Computed values

Within r2SCAN+U linear response, Monte Carlo, rock-salt cobalt monoxide (space group Fm-3m, cubic) (transition: Néel) is found to have a Néel point calculated by the linear-response method of 298 K. As measured, it has a Néel temperature of 292 K (MgO type).
Within r2SCAN linear response, Monte Carlo, BiOsO4 (space group P-1, triclinic) is found to have a Néel point calculated by the linear-response method of 477 K.
La2Cu2O5 (space group Pbam, orthorhombic) was studied in r2SCAN linear response, Monte Carlo, where its Néel point calculated by the linear-response method equals 237 K. In the lab, La2Cu2O5 (phase not stated) shows a Néel temperature of 117 K (NMR and muSR).
Within r2SCAN linear response, Monte Carlo, CoRh2Se4 (space group Fd-3m) is found to have a Néel point calculated by the linear-response method of 288 K.
Within r2SCAN linear response, Monte Carlo, Y2Cu2O5 (space group Pbam, orthorhombic) is found to have a Néel point calculated by the linear-response method of 212 K.
YRuO4 (space group P2_1/c, monoclinic) was studied in r2SCAN linear response, Monte Carlo, where its Néel point calculated by the linear-response method equals 229 K.
NiFe2F8 (space group C2, monoclinic) (transition: Néel) was studied in r2SCAN+U linear response, Monte Carlo, where its Néel point calculated by the linear-response method equals 270 K.
Within r2SCAN linear response, Monte Carlo, La3Cu2O7 (space group Cmcm) is found to have a Néel point calculated by the linear-response method of 467 K.
Within r2SCAN+U linear response, Monte Carlo, CaCuO2 (space group P4/mmm, tetragonal) (transition: Néel) is found to have a Néel point calculated by the linear-response method of 308 K.
hexagonal nickel(II) selenide (space group P6_3/mmc, hexagonal) was studied in r2SCAN linear response, Monte Carlo, where its Néel point calculated by the linear-response method equals 621 K.
SrCa2CuFe2O7 (space group P4/mmm, tetragonal) (transition: Néel) was studied in r2SCAN+U linear response, Monte Carlo, where its Néel point calculated by the linear-response method equals 509 K.
Within r2SCAN linear response, Monte Carlo, TlOsO3 (space group R-3, rhombohedral) (transition: Néel) is found to have a Néel point calculated by the linear-response method of 380 K.